First-principles data

[r2SCAN meta-GGA] InCu4Au (F-43m, no. 216), silver substitutional on indium, 1 out of 4: substitution energy = 0.41 eV
[r2SCAN-L] A15 Mo3Ge, nickel substitutional on germanium, 1 out of 8 (remark: doubtful: it includes the strain energy of another functional's geometry): substitution energy = 0.33 eV
[MS-PBEl] WNbS4 (Cm, no. 8), vanadium substitutional on niobium (site 1 of 2), 1 out of 6 (remark: doubtful: it includes the strain energy of another functional's geometry): substitution energy = 0.18 eV
[PET-MAD-S 1.6 (machine-learned potential)] Zn7Ir5Sr (C2, no. 5), cadmium substitutional on zinc (next to 5 Ir, 1 Sr and 4 Zn), 1 out of 14: substitution energy = 0.55 eV
[r2SCAN meta-GGA] beta-selenious anhydride, iron substitutional on selenium (site 2 of 2), 1 out of 8 (remark: doubtful: it includes the strain energy of another functional's geometry): substitution energy = -0.53 eV
[r2SCAN+D4] Ga2Ca2O5 (Ima2, no. 46), selenium substitutional on oxygen (6-fold site), 1 out of 20: substitution energy = 5.35 eV
[r2SCAN+D3(BJ)-ATM] 3R-CuScO2, boron substitutional on copper, 1 out of 13 (remark: doubtful): substitution energy = 3.12 eV
[r2SCAN meta-GGA] Pb6Se5Te (Pmmm, no. 47), arsenic substitutional on selenium (site 2 of 3), 1 out of 20 (remark: doubtful: the k-mesh, or the interpolation on it, may be too coarse): substitution energy = 1.55 eV